DFT results

[r2SCAN meta-GGA] amorphous InGaZnO4 of low density (5.53 g/cm³), O atom (bonded to 1 In, 2 Ga and 1 Zn; 3.96 Å from the defect) at interstitial H (charge -1; as a hydroxyl; nearest metals In at 2.5 Å, Ga at 2.6 Å, In at 2.8 Å, In at 2.8 Å and Zn at 2.9 Å) (remark: such values missed their lab check; a learned potential made the glass; it may ionize in a larger cell; metals trap two of the electrons, and in HSE06 such forms are almost never as stable as charge +1): electric quadrupole coupling constant C_Q of the O-17 nucleus = 1.49 MHz, quadrupolar asymmetry = 0.70